Calculations on an O atom (neighbours Ga at 1.83 Å (which has 4 O), Zn at 1.89 Å (4 O), Ga at 2.00 Å (4 O), In at 2.65 Å (6 O); 2.06 Å from the defect) at an O vacancy (charge +2; the missing O was bonded to 2 Ga and 1 Zn; nearest metals Ga at 1.9 Å, Zn at 1.9 Å, Ga at 2.0 Å, Zn at 3.2 Å and Zn at 3.3 Å) in amorphous InGaZnO4 generated with a cooling rate of 3 K/ps with HSE06 ΔSCF on r2SCAN geometries (remark: not checked against measurements; a learned potential made the glass; without the cell's charged background, about 0.2 eV higher per unit of positive charge) yield an O 1s XPS binding energy shift vs. the mean over O atoms in the defect-free film of 0.61 eV.
Calculations on CH4* dissociation to CH3* and H* on C54-phase TiSi2(131) with mixed Si/Ti termination (indexed with a < b < c) with harmonic transition-state theory on RPBE//rev-vdW-DF2 yield a log10(kf/s⁻¹) at 200 °C of 2.8, a log10(kf/s⁻¹) at 300 °C of 4.4, a log10(kf/s⁻¹) at 400 °C of 5.6, a common logarithm of the rate constant of the back reaction in s⁻¹ per site, at 300 °C and unit coverages of 9.3 and a log10 of the reaction probability per incident gas molecule at 300 °C of -9.7.
With r2SCAN+rVV10, we obtain for a freestanding ZrO2 membrane with (111) faces and 8 cation layers, derived from the polar oIII polymorph (Pca2_1) (polar axis c, in-plane lattice relaxed, with areas as cut, bare) (remark: not checked against measurements; the k-mesh can miss a band edge) an IP of the P+ surface of 4.52 eV, an IP (P⁻ surface) of 7.22 eV, an electron affinity E_vac − EC on the side with positive bound polarization charge of 2.83 eV, a depth of the conduction band minimum below the vacuum level of the negative polar face of 5.54 eV and a computed Eg (counting any surface states) of 1.7 eV.
With RPA@PBEsol//r2SCAN+rVV10, we obtain for the reaction O(surface) + 2 HCl(g) → 2 Cl(surface) + H2O(g) on surface of amorphous Al2O3, initially clean, on which O atoms at an areal density of 2.7 nm⁻² have each been replaced with 2 Cl (1.11 nm² cell) (remark: not checked against measurements; a rebuilt layer, which a real surface needn't reach; one patch of a glass that a learned potential made) a ΔEr averaged over coverage from 0 to this value of -1.36 eV.
Calculations on the reaction [C8H18O3P]* + Ru(tmm)(CO)3 → [C8H18O3P]Ru(tmm)(CO)2* + CO (Ru(tmm)(CO)3 = tricarbonyl(trimethylenemethane)ruthenium) at a full inhibitor layer of octylphosphonic acid (bound by OctPO3H2 + OH* → PC8H18O3* + H2O; 0.7 per nm²) on methylated amorphous SiO2 with 2.8 × 10¹⁴ Si-CH3/cm² and 1.4 × 10¹⁴ OH/cm² (SiOCH model) (1.45 nm² cell) with ωB97M-V//r2SCAN+rVV10 (remark: not checked against measurements; an unconfirmed saddle; one patch of a glass that a learned potential made; the slab may have a lower form) yield a transition-state energy relative to the separated reactants of 1.16 eV and a ΔE‡ (from the adsorbed state) of 1.86 eV.
Calculations on an In atom (bonded to 5 O; to 4 O without the defect; 3.44 Å from the defect) at interstitial H (charge -1; as H on metal; nearest metals Zn at 1.7 Å, Zn at 1.7 Å, Ga at 2.8 Å, Zn at 3.0 Å and In at 3.1 Å) in amorphous mixed oxide of indium, gallium and zinc in the atomic proportions 5:1:6 with DFT-r2SCAN (remark: not checked against measurements; a learned potential made the glass; usually not the lowest form at this charge; without the cell's charged background, about 0.2 eV higher per unit of positive charge; with the core hole its sign may differ) yield an In 1s binding energy shift in the initial-state approximation, relative to the In mean in the pristine film of -0.14 eV and a ΔEB(In 1s, initial state) with respect to the same site in the defect-free cell of -0.16 eV.
Calculations on Ga2PdLu in Cmcm, No. 63 (r2SCAN structure, axes a < c < b) with DFT-PBEsol yield a Fermi velocity averaged over the Fermi surface of 6.39 ×10⁵ m/s.
Calculations on OH adsorbed on the W(110) surface with r2SCAN+rVV10//rev-vdW-DF2 (remark: the same calculation in rev-vdW-DF2 missed its lab check) yield a formation energy referenced to gas-phase H2O and H2 of -1.49 eV.
With transition-state theory on HSE06-D3(BJ)//r2SCAN+rVV10 with a CCSD(T) cluster correction, we obtain for the reaction NH3(g) → NH2* + H* (dissociative adsorption) at two bonded surface atoms (bare Ge and bare Ge) on otherwise H-covered Ge(110) (1.36 nm² cell) (remark: r2SCAN+rVV10 missed its lab check on barriers) a log rate (base 10, s⁻¹ per free site) with the gas at 1 Torr as the initial state, at 300 °C of -1.5, a log rate (base 10, s⁻¹ per free site) with the gas at 1 Torr as the initial state, at 400 °C of -1.0, a log rate (base 10, s⁻¹ per free site) with the gas at 1 Torr as the initial state, at 500 °C of -0.6, a log10 k_ads→TS (k in s⁻¹) at 300 °C of -0.4, a log10 k_ads→TS (k in s⁻¹) at 400 °C of 1.6 and a log10 k_ads→TS (k in s⁻¹) at 500 °C of 3.0.
With rev-vdW-DF2, we obtain for C2H5 on the Al-precovered (13.8 atoms nm⁻²), Al/Sc-terminated Al3Sc(111) surface (1.16 nm² cell) a net Bader charge of the adsorbate of -0.69 e, a work function change upon adsorption, ΔΦ of -0.05 eV and a highest-frequency harmonic mode of the adsorbate of 2967 cm^-1.
Calculations on an In atom (neighbours O at 2.10, 2.10, 2.13, 2.22 and 2.23 Å; H at 2.02 Å; nearest metal Zn at 3.26 Å; 2.02 Å from the defect) at interstitial H (charge -1; as H on metal; nearest metals In at 2.0 Å, In at 2.0 Å, Zn at 2.4 Å, Zn at 2.8 Å and In at 3.6 Å) in amorphous mixed oxide of indium, gallium and zinc in the atomic proportions 5:1:3 with r2SCAN ΔSCF (remark: not checked against measurements; a learned potential made the glass; usually not the lowest form at this charge; without the cell's charged background, about 0.2 eV higher per unit of positive charge) yield an In 3d XPS binding energy shift vs. the mean over In atoms in the defect-free film of -0.36 eV.
Calculations on Nb7As4 in C2/m, No. 12 (r2SCAN structure, axes b < c < a) with LAK + Boltzmann transport with a constant relaxation time (remark: the same calculation in r2SCAN missed its lab check on Hall coefficients for a constant mean free path; a component's sign depends on the scattering that is assumed) yield an ordinary ⟨RH⟩ (295 K, B → 0, orientation average) of -3.03 ×10⁻¹⁰ m³/C.